With optB88-vdW//rev-vdW-DF2, we obtain for the reaction Ni(iPr-dad)2* → Ni(iPr-dad)* + iPr-dad* on Ni/Si-terminated NiSi(111) precovered with 0.6 iPr-dad per nm² (1.54 nm² cell, iPr-dad: 1,4-diisopropyl-1,4-diazabutadiene) (remark: the same calculation in rev-vdW-DF2 missed its lab check on clean surfaces' barriers; the layer rearranges into a higher form than its reference, and a lower one may exist; the clean surface's value is doubtful; DFT didn't follow the whole path; it binds differently on the clean surface) a change in apparent activation energy relative to the clean surface, both measured from the gas phase of 0.82 eV.
Calculations on the reaction Ni(iPr-amd)2* → Ni(iPr-amd)* + iPr-amd* on Al/Ni-terminated NiAl(110) precovered with 2.4 CH3 per nm² (1.64 nm² cell, iPr-amd: N,N'-diisopropylacetamidinate) with r2SCAN+rVV10//rev-vdW-DF2 (remark: the same calculation in rev-vdW-DF2 missed its lab check on clean surfaces' barriers; the clean surface was searched harder than the layer; only an estimate, as no saddle converged; it binds differently on the clean surface) yield a change in apparent activation energy relative to the clean surface, both measured from the gas phase of 0.10 eV.
With rev-vdW-DF2, we obtain for MoO2F2(ads) → MoOF2(ads) + O(ads) on Mo(110) at an O precoverage of 10.7 nm⁻² (surface cell area 1.12 nm²) (remark: this method missed its lab check on clean surfaces' barriers; the layer has a lower arrangement that the search missed; the barrier may be far too high, as the path may not begin at the reactant's lowest pose; the layer rearranges into a higher form than its reference, and a lower one may exist; the clean surface was searched harder than the layer) a change in apparent activation energy relative to the clean surface, both measured from the gas phase of 2.27 eV.
With r2SCAN+rVV10//rev-vdW-DF2, we obtain for the CH3CH2I* → CH2CH2I* + H* step on an Rh(111) slab with 2.5 Me-amd per nm² already adsorbed (1.57 nm² cell, Me-amd: N,N'-dimethylacetamidinate) (remark: the same calculation in rev-vdW-DF2 missed its lab check on clean surfaces' barriers; the slab's lower magnetic state isn't used; a reactant or product has no intact minimum; the clean surface's cell may differ in width) a change in apparent activation energy relative to the clean surface, both measured from the gas phase of 1.14 eV.
With rev-vdW-DF2, we obtain for Ru(CO)5* → Ru(CO)4* + CO* on NH/Ru(0001) (NH precoverage = 7.5 nm⁻²) (surface cell area 1.59 nm²) (remark: this method missed its lab check on clean surfaces' barriers; the layer has a lower arrangement that the search missed) a change in apparent activation energy relative to the clean surface, both measured from the gas phase of 0.20 eV.
Calculations on HCHO* → CH2* + O* on acac-precovered Ir(111) (3.1 acac/nm²) (1.61 nm² cell, acac: acetylacetonate) with RPBE//rev-vdW-DF2 (remark: the layer has a lower arrangement that the search missed; the barrier may be too high, as the path starts above the reactants' lowest state; the search may have missed a lower arrangement of the layer; the clean surface's cell may differ in width) yield a change in apparent activation energy relative to the clean surface, both measured from the gas phase of 1.41 eV.
With rev-vdW-DF2, we obtain for the reaction SiH2I2* → SiHI2* + H* on Si-terminated tetragonal MoSi2(112) precovered with 3.6 (Cp) per nm² (surface cell area 1.65 nm²) (remark: this method missed its lab check on clean surfaces' barriers; the layer rearranges into a higher form than its reference, and a lower one may exist; the search may have missed a lower arrangement of the layer; the barrier may be too low, as DFT didn't follow the whole path; the clean surface was searched harder than the layer; the clean surface's cell may differ in width) a change in apparent activation energy relative to the clean surface, both measured from the gas phase of 1.31 eV.
Calculations on the dissociation of adsorbed SiH3Cl into adsorbed SiH2Cl and H on the I-covered, Si-terminated Mo3Si(110) surface (5.9 I nm⁻²) (surface cell area 1.35 nm²) with RPBE//rev-vdW-DF2 (remark: the layer rearranges into a higher form than its reference, and a lower one may exist; getting through the layer probably has a higher barrier; it binds differently on the clean surface) yield a change in apparent activation energy relative to the clean surface, both measured from the gas phase of 2.25 eV.
With rev-vdW-DF2, we obtain for RhCl3* → RhCl2* + Cl* on Al/Rh-terminated RhAl(110) with 5.9 Cl per nm² already adsorbed (surface cell area 1.01 nm²) (remark: this method missed its lab check on clean surfaces' barriers; the saddle has no imaginary mode on a rigid slab) a change in apparent activation energy relative to the clean surface, both measured from the gas phase of 1.43 eV.
With rev-vdW-DF2, we obtain for O loss from WOCl4* to give WCl4* and O* on the Si-terminated (112) facet of tetragonal-phase WSi2 already carrying 6.4 Cl adatoms per nm² (surface cell area 1.24 nm²) (remark: this method missed its lab check on clean surfaces' barriers; the layer has a lower arrangement that the search missed; the saddle has no imaginary mode on a rigid slab; the surface itself rearranges; the layer rearranges into a higher form than its reference, and a lower one may exist; may include a further rebuilding of the surface; the clean surface was searched harder than the layer; DFT didn't follow the whole path; the saddle is mainly another motion than the bond's breaking; it binds differently on the clean surface) a change in apparent activation energy relative to the clean surface, both measured from the gas phase of 2.22 eV.
With rev-vdW-DF2, we obtain for Co(CO)3(NO)_ad → Co(CO)3_ad + NO_ad on Co-precovered CoSi2(111) (Si-term., 5.4 Co_ad/nm²) (surface cell area 1.12 nm²) (remark: this method missed its lab check on clean surfaces' barriers; the clean surface's value is doubtful; it binds differently on the clean surface) a change in apparent activation energy relative to the clean surface, both measured from the gas phase of -2.10 eV.
Calculations on the reaction Ti(C6H6)2* → Ti(cyclo[CCHCHCHCHCH])(C6H6)* + H* on Si-terminated C54-TiSi2(111) precovered with 1.7 C6H6 per nm² (surface cell area 1.82 nm²) with rev-vdW-DF2 (remark: this method missed its lab check on clean surfaces' barriers; the barrier may be too low, as DFT didn't follow the whole path; it binds differently on the clean surface) yield a change in apparent activation energy relative to the clean surface, both measured from the gas phase of -0.16 eV.
Calculations on the reaction ScI3* + Al* → ScI2* + AlI* on Al/Sc-terminated Al3Sc(111) precovered with 16.4 Al per nm² (1.16 nm² cell) with RPBE//rev-vdW-DF2 (remark: the surface itself rearranges) yield a change in apparent activation energy relative to the clean surface, both measured from the gas phase of 0.33 eV.
Calculations on the reaction SiH4* → SiH3* + H* on Si-terminated PtSi(011) (axes b < a < c) precovered with 3.8 CH3 per nm² (surface cell area 1.58 nm²) with r2SCAN+rVV10//rev-vdW-DF2 (remark: the same calculation in rev-vdW-DF2 missed its lab check on clean surfaces' barriers; it binds differently on the clean surface) yield a change in apparent activation energy relative to the clean surface, both measured from the gas phase of 0.12 eV.